Simulation summary

Within a mean-field microkinetic model on r2SCAN+rVV10//rev-vdW-DF2 (worse than guessing on published processes), Rh deposition on an Rh(111) substrate by thermal ALD with sequential exposures to RhH(CO)4 and then H2O2 (doses: 10 Pa for 2 s then 100 Pa for 10 s, with 5 s purges) (remark: this model missed its lab check; the model has no sink for the precursor's carbon, so any that stays limits growth; the slab's lower magnetic state isn't used; self-limited growth) is found to have a net Rh growth per cycle (100 °C) of 4.1 atoms/nm².
Within a mean-field microkinetic model on r2SCAN+rVV10//rev-vdW-DF2 (worse than guessing on published processes), an ABC-type thermal ALD process (A = Rh(CH2CHCH2)3, B = SiCl4, C = H2) for RhSi on Si-terminated RhSi(011) in the MnP structure (lattice constants b < a < c) (doses: 10 Pa for 2 s then 100 Pa for 10 s then 100 Pa for 10 s, with 5 s purges) (remark: this model missed its lab check; growth from the precursor alone may be false; the precursor already loosens a ligand as it lands; the model has no sink for the precursor's carbon, so any that stays limits growth; self-limited growth, off the film's composition, with solid C favoured; not yet steady) is found to have a net Rh growth per cycle (100 °C) of 0.23 atoms/nm² and a net Si growth per cycle (100 °C) of 0.00 atoms/nm².